gaseous MeNO2 (name: nitromethane) was studied in binary-encounter-Bethe (BEB) theory on Hartree-Fock orbitals with an ωB97M-V threshold (remark: not checked against measurements), where its electron energy at the peak of the ionization cross section equals 96 eV. gaseous HNMe2 (name: dimethylamine) was studied in binary-encounter-Bethe (BEB) theory on Hartree-Fock orbitals with an ωB97M-V threshold (remark: not checked against measurements), where its electron energy at the peak of the ionization cross section equals 77 eV. Within binary-encounter-Bethe (BEB) theory on Hartree-Fock orbitals with an ωB97M-V threshold, gaseous OF (name: oxygen monofluoride) (remark: not checked against measurements) is found to have an electron energy at the peak of the ionization cross section of 122 eV. gaseous PhCOOH (name: benzoic acid) was studied in binary-encounter-Bethe (BEB) theory on Hartree-Fock orbitals with an ωB97M-V threshold (remark: not checked against measurements), where its electron energy at the peak of the ionization cross section equals 82 eV.